First-principles data

HISS + transition-state theory with a kT/h prefactor predicts that near-interface Si dangling bond (back bonds: 2 Si, 1 O) in HfSiO₄ on Si(001) (0.7 Å into the Si from interface 1, the upper (001) face of Si against HfSiO4, total charge 0, reaction: Si-H + HCl → Si-Cl + H2) (remark: one path at one site in one model; not checked against measurements) has a log10(kf/s⁻¹) with zero-point energy correction at 125 °C of 2.9 and a log10(kf/s⁻¹) with zero-point energy correction at 400 °C of 7.2.